Calculated properties

| formula | symmetry | functional | remark | net spin moment [μB per atom] | experiment |
|---|---|---|---|---|---|
| BeCaSi | P6$_3$/mmc | GGA-PBE | - | 0.00 | - |
| U5B2C5 | Cmmm | r²SCAN | the magnetic order is undecided | 0.00 | - |
| Sr2CuO2(OH)2 | C2/m | r²SCAN | - | 0.00 | - |
| Ag$_2$S$_3$ | Cmcm | r2SCAN+D4 | - | 0.00 | - |
| Cs$_2$Po | Pnma | r2SCAN+rVV10 | - | 0.00 | - |
| VLuO$_3$ perovskite | - | r2SCAN+rVV10 | - | 0.40 | - |
| BaK$_2$Po$_2$ | C2/m | r²SCAN | - | 0.00 | - |
| MnO$_3$H$_2$ | Cm | r2SCAN+U+rVV10 | - | 0.00 | - |
| Fe2OF4·2H2O | Cmce | r2SCAN+U | - | 0.00 | - |
| Co$_3$W$_2$Hf$_3$B | P6$_3$/mcm | GGA-PBE | - | 0.00 | - |
| Sb2O5 | Cc | GGA-PBEsol | - | 0.00 | - |
| CoO$_2$H | P6$_3$/mmc | GGA-PBE | - | 0.00 | - |
| Ce$_3$GeC | Pm$\bar{3}$m | r²SCAN | - | 0.51 | - |
| AlHo$_7$Ba$_{12}$O$_{24}$ | P$\bar{1}$ | HSE06 | 4f moments left out | 0.00 | - |
| Mn2B | Pnma | r²SCAN | - | 0.00 | - |
| L21 SnFeRu$_2$ | - | r²SCAN | - | 1.09 | saturation moment per atom 0.825 μB (Heusler, 77 K, in a field of 7 kOe) |